Simulation summary

At the r²SCAN+U level, BaV₄O₈ (C2/m) shows a free energy of adsorbed OH of -0.10 eV, an overpotential of oxygen evolution of 1.51 V, a free energy of the step from OH to O of 0.34 eV and a distance from 1.6 eV of the free energy of the step from OH to O of 1.26 eV. At the r²SCAN+U level, Fe9O10 (P-1) shows a free energy of adsorbed OH of 1.17 eV, an overpotential of oxygen evolution of 0.15 V, a free energy of the step from OH to O of 1.38 eV and a distance from 1.6 eV of the free energy of the step from OH to O of 0.22 eV. At the r²SCAN+U level, ScVO3 (Pnma) shows a free energy of adsorbed OH of -0.95 eV, an overpotential of oxygen evolution of 1.60 V and a free energy of the step from OH to O of 0.55 eV. At the r²SCAN+U level, Co₂FeO₄ (Imma) shows a free energy of adsorbed OH of 1.40 eV, an overpotential of oxygen evolution of 0.71 V, a free energy of the step from OH to O of 1.94 eV and a distance from 1.6 eV of the free energy of the step from OH to O of 0.34 eV.